| crystal | space group | method | result |
|---|---|---|---|
| NaGeTeO5 | C2/c | r2SCAN | resistivity times mean free path along worst axis 402 ×10⁻¹⁶ Ω m² |
| Al2B24C | Pnn2 | r2SCAN | mean Bader charge (Al) 2.31 e; mean Bader charge (B) -0.09 e; mean Bader charge (C) -2.48 e |
| Sc5Ge3S | P63/mcm | r2SCAN | bulk modulus 94 GPa |
| Ba6RhPtAg2 | P21/c | r2SCAN | computed band gap with spin-orbit coupling 0.00 eV |
| Ru2NbAl | P4/mmm | r2SCAN | absorption of a small sphere in water (400 to 700 nm) 7.4 μm²/μm³; absorption of a small sphere in water (700 to 1350 nm) 2.6 μm²/μm³ |
| C18H32Cl2CoN12O4 | P-1 | r2SCAN+rVV10 | magnetisation 0.053 T |
| Zr2Ti2In | I4/mmm | r2SCAN | states at the Fermi level per eV per atom of its element (Zr 4d) 0.98; states at the Fermi level per eV per atom of its element (Ti 3d) 1.11; states at the Fermi level per eV per atom of its element (In 5s) 0.083; states at the Fermi level per eV per atom of its element (In 5p) 0.30 |
| Ba2LaOsO6 | Fm-3m | r2SCAN | sizes of spin moments (with spin-orbit coupling, Os) 1.30 μB |